First-principles data

Si–O bond cleavage in SiF<sub>3</sub>-OSi(OSiH<sub>3</sub>)<sub>3</sub> (a cluster model of SiO<sub>2</sub>) by HF<sub>2</sub>⁻ in aqueous solution, 3 further explicit waters, etchant at 1 mol/L, associative path by r2SCAN-D4/SMD//B3LYP-D4 (remark: this method missed its lab check; no saddle was found, so a constrained structure stands in for it) → relative Gibbs energy of TS1 (Si-F formation, 25 °C, separated reactants taken as zero) 19.8 kJ/mol, relative Gibbs energy of TS4 (Si-O bond breaking, 25 °C, separated reactants set to zero) -29.0 kJ/mol
NH<sub>3</sub>-aided reaction of Si(NH<sub>2</sub>)<sub>3</sub>-NHSiH<sub>3</sub> (SiN cluster model) with liquid water to break the Si-N bond, 3 further explicit waters, etchant at 1 mol/L, associative path by PBE0-D3(BJ)/SMD//B3LYP-D4 (remark: this method missed its lab check; in ωB97M-V/SMD it lies below a neighboring minimum, so is no barrier from that side) → first transition-state free energy with respect to infinitely separated reactants (silicon–oxygen bond formation and hydrogen transfer, 25 °C) 56.1 kJ/mol
oxidation of the Ge–H bond in the SiGe cluster model Ge(SiH<sub>3</sub>)F<sub>2</sub>–H by H<sub>2</sub>O<sub>2</sub> in aqueous solution, 3 further explicit waters, etchant at 1 mol/L, multistep oxidation by ωB97M-V/SMD//B3LYP-D4 (remark: this method missed its lab check; in ωB97M-V/SMD it lies below a neighboring minimum, so is no barrier from that side) → first transition-state free energy with respect to infinitely separated reactants (germanium–oxygen bond formation and hydrogen transfer, 25 °C) 42.9 kJ/mol
the aqueous cleavage of the Si-O bond of SiH2(SiH3)-OH (a cluster model of silicon) by F⁻, 3 further explicit waters, etchant at 1 mol/L, associative path by DLPNO-CCSD(T)/CBS//B3LYP-D4 plus ωB97M-V/SMD solvation (remark: this method missed its lab check; no saddle was found, so a constrained structure stands in for it) → relative Gibbs energy of TS1 (Si-F formation, 25 °C, separated reactants taken as zero) 51.1 kJ/mol, free energy of the second transition state (Si–O bond breaking and hydrogen transfer) with respect to the isolated reactants at 25 °C 85.2 kJ/mol
wet-etch step in which aqueous HF and H<sub>3</sub>O⁺ together break the Si-N bond of SiH<sub>2</sub>(NH<sub>2</sub>)-NHSiH<sub>3</sub> (a cluster representing high-hydrogen-content nitride or polysilazane), 3 further explicit waters, etchant at 1 mol/L, its parts already together, associative path by PBE0-D3(BJ)/SMD//B3LYP-D4 (remark: this method missed its lab check; no saddle was found, so a constrained structure stands in for it) → relative Gibbs energy of TS1 (Si-O formation, 25 °C, separated reactants taken as zero) -6.8 kJ/mol, free energy of TS5 (Si-N bond breaking) at 25 °C with respect to the separated reactants -61.1 kJ/mol
aqueous cleavage of the Ge-Ge bond of GeH3-GeH3 (a cluster model of germanium) by water, 3 further explicit waters, in pure water, direct path with no adduct by r2SCAN-D4/SMD//B3LYP-D4 (remark: this method missed its lab check; no saddle was found, so a constrained structure stands in for it) → Gibbs free energy of the first transition state (Ge-O bond formation and Ge-Ge bond cleavage) relative to the separated reactants at 25 °C 165.3 kJ/mol
the aqueous oxidation of the Si-Si bond of SiH-Si across the dimer of a nine-atom cage cut from Si(100) and capped with H (a cluster model of silicon) by H2O2, 3 further explicit waters, etchant at 1 mol/L, multistep oxidation by PBE0-D3(BJ)/SMD//B3LYP-D4 (remark: this method missed its lab check; in ωB97M-V/SMD it lies below a neighboring minimum, so is no barrier from that side) → first transition-state Gibbs energy referenced to infinitely separated reactants (silicon–oxygen bond formation and 2 hydrogen transfers, 25 °C) 101.8 kJ/mol
attack by H<sub>2</sub>O<sub>2</sub>, with retention of its O–O bond, that ruptures the Si–O bond of a Si(OSiH<sub>3</sub>)<sub>2</sub>F-OSiH<sub>3</sub> cluster representing SiO<sub>2</sub> in aqueous medium, 3 further explicit waters, etchant at 1 mol/L, associative path by LC-ωPBE-D3(BJ)/SMD//B3LYP-D4 (remark: this method missed its lab check; in ωB97M-V/SMD it lies below a neighboring minimum, so is no barrier from that side) → first transition-state free energy with respect to infinitely separated reactants (silicon–oxygen bond formation and hydrogen transfer, 25 °C) 54.6 kJ/mol
the aqueous cleavage of the Ge-Ge bond of Ge(GeH3)(OH)2-GeH3 (a cluster model of germanium) by water (helped by ethylenediamine), 3 further explicit waters, etchant at 1 mol/L, associative path by LC-ωPBE-D3(BJ)/SMD//B3LYP-D4 (remark: this method missed its lab check; in ωB97M-V/SMD it lies below a neighboring minimum, so is no barrier from that side) → first transition-state free energy with respect to infinitely separated reactants (germanium–oxygen bond formation and hydrogen transfer, 25 °C) 49.1 kJ/mol
aqueous cleavage of the As-O bond of As(OH)2-OAs(OH)2 (a cluster model of the native oxide of a III-V compound of As) by F⁻, 3 further explicit waters, etchant at 1 mol/L, associative path by PBE0-D3(BJ)/SMD//B3LYP-D4 (remark: this method missed its lab check; the vibrations don't confirm a saddle) → relative Gibbs energy of TS1 (As-F formation, 25 °C, separated reactants taken as zero) 56.2 kJ/mol
aqueous cleavage of the Ge-Si bond of Ge(OSiH3)2(SiH3)-SiH3 (a cluster model of SiGe under its native oxide) by F⁻, 3 further explicit waters, etchant at 1 mol/L, associative path by PBE0-D3(BJ)/SMD//B3LYP-D4 (remark: this method missed its lab check; no saddle was found, so a constrained structure stands in for it) → relative Gibbs energy of TS1 (Ge-F formation, 25 °C, separated reactants taken as zero) 51.6 kJ/mol
SiON wet-etch step in which H<sub>3</sub>PO<sub>4</sub> cleaves the Si-O bond of the model cluster Si(NH<sub>2</sub>)(OH)<sub>2</sub>-OSiH<sub>3</sub> in water, 3 further explicit waters, etchant at 1 mol/L, associative path by r2SCAN-D4/SMD//B3LYP-D4 (remark: this method missed its lab check; no saddle was found, so a constrained structure stands in for it) → relative Gibbs energy of TS1 (Si-O formation, 25 °C, separated reactants taken as zero) -4.0 kJ/mol
Si-H bond breaking in SiH<sub>2</sub>F-H (etch species: OH⁻, solvent: water), 3 further explicit waters, etchant at 1 mol/L, associative path by ωB97M-V/C-PCM//B3LYP-D4 (remark: this method missed its lab check; no saddle was found, so a constrained structure stands in for it; in ωB97M-V/SMD it lies below a neighboring minimum, so is no barrier from that side) → first transition-state free energy with respect to infinitely separated reactants (silicon–oxygen bond formation and hydrogen transfer, 25 °C) 33.3 kJ/mol
aqueous cleavage of the Si-O bond of SiF2-O in the ring SiF2O(SiH2O) (a cluster model of strained SiO2) by F⁻, 3 further explicit waters, etchant at 1 mol/L, associative path by r2SCAN-D4/SMD//B3LYP-D4 (remark: this method missed its lab check; no saddle was found, so a constrained structure stands in for it; in ωB97M-V/SMD it lies below a neighboring minimum, so is no barrier from that side) → relative Gibbs energy of TS1 (Si-F formation, 25 °C, separated reactants taken as zero) 30.4 kJ/mol
Si–N bond scission by NH<sub>4</sub>⁺/HF<sub>2</sub>⁻ in water for the SiF<sub>3</sub>-N(SiH<sub>3</sub>)<sub>2</sub> cluster model of silicon nitride, 3 further explicit waters, etchant at 1 mol/L, its parts already together, associative path by r2SCAN-D4/SMD//B3LYP-D4 (remark: this method missed its lab check; in ωB97M-V/SMD it lies below a neighboring minimum, so is no barrier from that side) → relative Gibbs energy of TS1 (Si-F formation, 25 °C, separated reactants taken as zero) 28.8 kJ/mol
GeH(GeH<sub>3</sub>)F-GeH<sub>3</sub> + HO<sub>2</sub>⁻ reaction (aqueous Ge-Ge oxidation, cluster model of Ge), 3 further explicit waters, etchant at 1 mol/L, multistep oxidation by LC-ωPBE-D3(BJ)/SMD//B3LYP-D4 (remark: this method missed its lab check; no saddle was found, so a constrained structure stands in for it; in ωB97M-V/SMD it lies below a neighboring minimum, so is no barrier from that side) → relative Gibbs energy of TS1 (Ge-O formation, 25 °C, separated reactants taken as zero) 16.4 kJ/mol
aqueous cleavage of the Si-Si bond of SiH2(OH)-SiH2BH3⁻ (a cluster model of boron-doped silicon) by HF2⁻, 3 further explicit waters, etchant at 1 mol/L, associative path by LC-ωPBE-D3(BJ)/SMD//B3LYP-D4 (remark: this method missed its lab check; no saddle was found, so a constrained structure stands in for it; continuum solvation is poor at so high a charge) → relative Gibbs energy of TS1 (Si-F formation, 25 °C, separated reactants taken as zero) 54.8 kJ/mol
aqueous Si-O scission with H<sub>2</sub>SO<sub>4</sub> as the etching species (Si(OH)<sub>3</sub>-OSiH<sub>3</sub> cluster for SiO<sub>2</sub>), 3 further explicit waters, etchant at 1 mol/L, its parts already together, associative path by r2SCAN-D4/SMD//B3LYP-D4 (remark: this method missed its lab check; in ωB97M-V/SMD it lies below a neighboring minimum, so is no barrier from that side) → first transition-state Gibbs energy referenced to infinitely separated reactants (silicon–oxygen bond formation and 2 hydrogen transfers, 25 °C) 53.1 kJ/mol
aqueous cleavage of the Si-O bond of Si(CH(CH3)2)(OH)2-OSiH3 (a cluster model of a low-k film or a silane's monolayer) by acid hydrolysis with H3O⁺, 3 further explicit waters, etchant at 1 mol/L, associative path by ωB97M-V/SMD//B3LYP-D4 (remark: this method missed its lab check; in ωB97M-V/SMD it lies below a neighboring minimum, so is no barrier from that side; probably too high, as the hydronium must stay beside the bond) → first transition-state Gibbs energy referenced to infinitely separated reactants (silicon–oxygen bond formation and 2 hydrogen transfers, 25 °C) 94.0 kJ/mol, free energy of the second transition state (Si–O bond breaking and hydrogen transfer) with respect to the isolated reactants at 25 °C 91.2 kJ/mol
the aqueous cleavage of the Hf-O bond of Hf(OH)3-OHf(OH)3 (a cluster model of HfO2) by HF2⁻, no further explicit waters, etchant at 1 mol/L, a path on which the metal first binds the new group by LC-ωPBE-D3(BJ)/SMD//B3LYP-D4 (remark: this method missed its lab check; in ωB97M-V/SMD it lies below a neighboring minimum, so is no barrier from that side; includes the metal's uptake of water; the metal may hold too few waters; with so few waters the separated reactants lie too high, so the etchant seems too reactive; forms with a further bridge, which can be much lower, were left out) → first transition-state free energy with respect to infinitely separated reactants (hafnium–fluorine bond formation and hydrogen transfer, 25 °C) 10.7 kJ/mol
reaction of the HF<sub>2</sub>⁻ ion with GeH(SiH<sub>3</sub>)F-H (a cluster model of SiGe) in water that breaks the Ge-H bond, 3 further explicit waters, etchant at 1 mol/L, associative path by LC-ωPBE-D3(BJ)/SMD//B3LYP-D4 (remark: this method missed its lab check; no saddle was found, so a constrained structure stands in for it) → relative Gibbs energy of TS1 (Ge-F formation, 25 °C, separated reactants taken as zero) 29.5 kJ/mol
wet-etch reaction in which aqueous HF<sub>2</sub>⁻ breaks the Ge-Ge bond of germanium modeled as a GeH<sub>2</sub>(OH)-GeH<sub>3</sub> cluster, 3 further explicit waters, etchant at 1 mol/L, direct path with no adduct by LC-ωPBE-D3(BJ)/SMD//B3LYP-D4 (remark: this method missed its lab check; the vibrations don't confirm a saddle) → Gibbs free energy of the first transition state (Ge-F bond formation and Ge-Ge bond cleavage) relative to the separated reactants at 25 °C 145.3 kJ/mol
Ge(GeH<sub>3</sub>)<sub>2</sub>F-GeH<sub>3</sub> + F⁻ reaction in water (Ge-Ge cleavage, Ge cluster model), 3 further explicit waters, etchant at 1 mol/L, associative path by LC-ωPBE-D3(BJ)/SMD//B3LYP-D4 (remark: this method missed its lab check; no saddle was found, so a constrained structure stands in for it; in ωB97M-V/SMD it lies below a neighboring minimum, so is no barrier from that side) → relative Gibbs energy of TS1 (Ge-F formation, 25 °C, separated reactants taken as zero) 32.0 kJ/mol
cleavage of the Si–Cl bond by water, assisted by HF, in the Si(SiH<sub>3</sub>)<sub>3</sub>–Cl cluster model of halogen-etched silicon in aqueous solution, 3 further explicit waters, etchant at 1 mol/L, associative path by ωB97M-V/SMD//B3LYP-D4 (remark: this method missed its lab check; the vibrations don't confirm a saddle) → relative Gibbs energy of TS1 (Si-O formation, 25 °C, separated reactants taken as zero) 34.6 kJ/mol